Calculations on Fe2 Ge7 Sc3 [Cmmm, no. 65] with DFT (r2SCAN) yield a net magnetic moment of 0.00 μB/atom.

Calculations on Ca2 O6 V1 Zr1 [P2₁/c, no. 14] with r2SCAN+U yield a net magnetic moment of 0.10 μB/atom.

With r2SCAN+rVV10, we obtain for C₁₂H₁₂Cl₄N₂O₂Pu [P1̄, no. 2] a net magnetic moment of 0.06 μB/atom.

With DFT (r2SCAN), we obtain for Cu2MnSnSeS3 [Cm] a net magnetic moment of 0.00 μB/atom.

With r2SCAN+rVV10, we obtain for anti-Th3P4-type Gd₄Sb₃ a net magnetic moment of 4.43 μB/atom.

With DFT (r2SCAN), we obtain for Ac2 K1 O5 Ru1 [P4/mbm, no. 127] a net magnetic moment of 0.00 μB/atom.

Calculations on Ca2 Sr1 Zn1 [Pnma, no. 62] with DFT (r2SCAN) yield a net magnetic moment of 0.00 μB/atom.

Calculations on C10H12Br4Cl2CuN2O [P-1] with r2SCAN+rVV10 yield a net magnetic moment of 0.03 μB/atom.